Calculated properties

At the strained cells' levels (r2SCAN, without spin-orbit coupling) level, Ga5PSb4 (I-4, no. 82) (temperature: 900, bands: hse06, carriers: electrons, doping: 19) shows an electron deformation potential of 8.5 eV. According to strained cells' levels (r2SCAN, without spin-orbit coupling), AgAl4InTe8 (C2, no. 5) has an electron deformation potential of 2.6 eV. According to strained cells' levels (r2SCAN, without spin-orbit coupling), Al2HgSb4Si (I-42m, no. 121) (temperature: 600, bands: hse06, carriers: electrons, doping: 19) has an electron deformation potential of 3.2 eV. At the strained cells' levels (r2SCAN, without spin-orbit coupling) level, In3Li3Ni4PbTiZr3 (R3m, no. 160) (temperature: 300, bands: hse06, carriers: electrons, doping: 19) shows an electron deformation potential of 0.2 eV. According to strained cells' levels (r2SCAN, without spin-orbit coupling), GeI2Y2 (R-3m, no. 166) (temperature: 900, bands: hse06, carriers: electrons, doping: 19) has an electron deformation potential of 2.0 eV. At the strained cells' levels (r2SCAN, without spin-orbit coupling) level, AsCdSb (I2_12_12_1, no. 24) (temperature: 600, bands: hse06, carriers: electrons, doping: 19) shows an electron deformation potential of 3.8 eV. At the strained cells' levels (r2SCAN, without spin-orbit coupling) level, Ba3CaTe2S3 (P63/m) (temperature: 600, bands: hse06, carriers: electrons, doping: 19) shows an electron deformation potential of 2.4 eV. According to strained cells' levels (r2SCAN, without spin-orbit coupling), full-Heusler AuBiSr2 (temperature: 600, bands: hse06, carriers: electrons, doping: 19) has an electron deformation potential of 3.2 eV. According to strained cells' levels (r2SCAN, without spin-orbit coupling), ZnRh2O4 (Fd-3m) (temperature: 900, bands: hse06, carriers: electrons, doping: 19) has an electron deformation potential of 3.9 eV. At the strained cells' levels (r2SCAN, without spin-orbit coupling) level, AuGaTe2 (Ibam, no. 72) (temperature: 600, bands: hse06, carriers: electrons, doping: 19) shows an electron deformation potential of 1.7 eV. According to strained cells' levels (r2SCAN, without spin-orbit coupling), AcCoC2 (P41) (temperature: 600, bands: hse06, carriers: electrons, doping: 19) has an electron deformation potential of 0.9 eV. At the strained cells' levels (r2SCAN, without spin-orbit coupling) level, LaIr4Sn3Sb9 (R3) (temperature: 300, bands: hse06, carriers: electrons, doping: 19) shows an electron deformation potential of 2.1 eV. At the strained cells' levels (r2SCAN, without spin-orbit coupling) level, AuCuSiTe4Zn (I-4, no. 82) shows an electron deformation potential of 5.4 eV. At the strained cells' levels (r2SCAN, without spin-orbit coupling) level, In6MoO12 (R-3) (temperature: 900, bands: hse06, carriers: electrons, doping: 19) shows an electron deformation potential of 1.4 eV. At the strained cells' levels (r2SCAN, without spin-orbit coupling) level, Cs4Ga12HgP4Sb6 (I-43m, no. 217) (temperature: 900, bands: hse06, carriers: electrons, doping: 19) shows an electron deformation potential of 2.7 eV. At the strained cells' levels (r2SCAN, without spin-orbit coupling) level, Bi2Nb3Te5 (I-43m, no. 217) (temperature: 600, bands: hse06, carriers: electrons, doping: 19) shows an electron deformation potential of 0.8 eV.